Simulation summary

Compound; Symmetry; System; Functional; Result
Ba2LaCu3O7; Pmmm; +0.8% biaxial strain in the (001) plane; CHGNet 0.3.0 (machine-learned potential); "energy relative to the unstrained cell 1.081 meV/atom; mean in-plane stress, positive in tension 1.421 GPa"
thortveitite-type magnesium pyroarsenate; -; -2% biaxial strain in the (001) plane; SevenNet-0 (machine-learned potential); "energy relative to the unstrained cell 4.417 meV/atom; mean in-plane stress, positive in tension -2.962 GPa"
B2NP; R3m; +1.6% biaxial strain in the (11-20) plane; PET-MAD-S 1.6 (machine-learned potential); "energy relative to the unstrained cell 6.958 meV/atom; mean in-plane stress, positive in tension 7.586 GPa"
Ca4ZnO5; I4/mmm; -1.5% uniaxial strain along [001]; rigid-ion Morse (force field); "energy relative to the unstrained cell 2.511 meV/atom; uniaxial stress, positive in tension -4.269 GPa"
orthorhombic nickel germanide; -; +2% uniaxial strain along [010]; PET-OMAD-S (machine-learned potential); "energy relative to the unstrained cell 0.883 meV/atom; uniaxial stress, positive in tension 1.208 GPa"
ordered RuGe0.2Si0.8; No. 166; +1.2% shear strain between [1-100] and [11-20]; SevenNet-l3i5 (machine-learned potential); "energy relative to the unstrained cell 0.332 meV/atom; shear stress 0.680 GPa"
Mo4MnFeB4; No. 83; +1% biaxial strain in the (001) plane; SevenNet-0 (machine-learned potential); "energy relative to the unstrained cell 1.746 meV/atom; mean in-plane stress, positive in tension 2.775 GPa"
cubic Rb3Bi; No. 225; +0.8% uniaxial strain along [110]; GGA-PBEsol; "energy relative to the unstrained cell 0.096 meV/atom; uniaxial stress, positive in tension 0.099 GPa"